DFT results

Crystal, Symmetry, Functional, Remark, Energy of mixing from CaInN and ZnInN in the P4/nmm structure [meV/atom]
orthorhombic CaZnIn2N2, "Imma, no. 74", AM05, doubtful: it includes the strain energy of another functional's geometry, 93.78
tetragonal Ca3ZnIn4N4, "I4mm, no. 107", r2SCAN, doubtful: the cell and its end members may not have kept one structure, 52.25